DFT results

Formula	Space group	System	Functional	Remark	Result
monoclinic C6HCl2N3O6	C2	under 1.5 GPa pressure	HSE06+D3	doubtful	hole effective mass (harmonic mean over directions) 5.992 m₀
brannerite-type zinc metavanadate	-	+2% uniaxial strain parallel to [001]	r2SCAN	doubtful	hole effective mass (harmonic mean over directions) 1.328 m₀
tetragonal AlInIr2Ti2Mg2	P-4m2	+1% (001) biaxial strain, out-of-plane dimension fixed	MVS	-	hole effective mass (harmonic mean over directions) 0.690 m₀; median optical excitation energy 2.750 eV
rhombohedral MgSrS2O8	R-3	-	r2SCAN+rVV10	doubtful	hole effective mass (harmonic mean over directions) 3.078 m₀
trigonal YGeTaO6	P312	(0001)-plane biaxial strain: -3%	r2SCAN	-	hole effective mass (harmonic mean over directions) 1.983 m₀; median optical excitation energy 9.836 eV; E_strain 26.26 meV atom⁻¹; ⟨σ∥⟩ (tension positive) -11.47 GPa
monoclinic MnBa2B2O6	C2/m	ferromagnetic order	vdW-DF-cx	doubtful	hole effective mass (harmonic mean over directions) 1.919 m₀
cubic AlIrTiCa	F-43m	-	r2SCAN	doubtful: two programs disagree under PBEsol	hole effective mass (harmonic mean over directions) 1.080 m₀
tetragonal Ga2AgNaSe4	I-42m	-	LDA	doubtful	hole effective mass (harmonic mean over directions) 0.792 m₀
CaMgO4	P-1	P-1 order with 58% unlike pairs	TM	-	hole effective mass (harmonic mean over directions) 2.117 m₀
orthorhombic CI3F	Pnma	-	PBEsol+D3(BJ)	doubtful	hole effective mass (harmonic mean over directions) 0.939 m₀
Ag2SbInTe4	C2	on the lattice of Ag2SbGaTe4	r2SCAN	-	hole effective mass (harmonic mean over directions) 0.620 m₀
monoclinic C4H6O2	P21/c	under 3 GPa pressure	r2SCAN+D3(BJ)	-	hole effective mass (harmonic mean over directions) 3.308 m₀
rhombohedral AgCaTeCl	R-3m	-	rev-vdW-DF2	-	hole effective mass (harmonic mean over directions) 0.508 m₀
triclinic C24H56BiI9N4	P-1	-	HISS	doubtful: the cell may not be fully relaxed	hole effective mass (harmonic mean over directions) 3.188 m₀
cubic ZnMgC	P-43m	-	mBJ	-	hole effective mass (harmonic mean over directions) 0.603 m₀; median optical excitation energy 5.132 eV
monoclinic Si2H4O2SSe	Pc	under 3 GPa pressure	r2SCAN+D3(BJ)	-	hole effective mass (harmonic mean over directions) 2.399 m₀
tetragonal Fr2AsOF5	I4mm	under 3 GPa pressure	r2SCAN+D3(BJ)	doubtful	hole effective mass (harmonic mean over directions) 1.935 m₀
hexagonal ZnCdMgTe3	P63mc	-	PBEsol	-	hole effective mass (harmonic mean over directions) 0.263 m₀; Voigt–Reuss–Hill shear modulus 14.83 GPa; Hill-averaged Young's modulus 39.78 GPa; elastic constant C11 62.42 GPa; elastic constant C12 33.07 GPa
monoclinic AlGa2ScN4	Pm	strained +6.75% in shear between [100] and [010]	r2SCAN	doubtful	hole effective mass (harmonic mean over directions) 1.316 m₀
C8H8N2O2	C2/c	-	BLYP+D3(BJ)	doubtful	hole effective mass (harmonic mean over directions) 3.856 m₀
monoclinic Zn8PbHgSe6Te4	C2	-	SOGGA	doubtful	hole effective mass (harmonic mean over directions) 1.394 m₀
monoclinic K2CaI4	C2/m	-	EV93	-	hole effective mass (harmonic mean over directions) 1.068 m₀
rhombohedral Ag3KRb2Sb2	R-3m	-	PBEsol	-	hole effective mass (harmonic mean over directions) 0.695 m₀; Voigt–Reuss–Hill shear modulus 7.69 GPa; Hill-averaged Young's modulus 20.46 GPa; elastic constant C11 34.17 GPa; elastic constant C12 11.97 GPa
monoclinic XeC2O4F2	C2/m	(100)-plane biaxial strain: -1.5%	r2SCAN+D3(BJ)	doubtful	hole effective mass (harmonic mean over directions) 5.482 m₀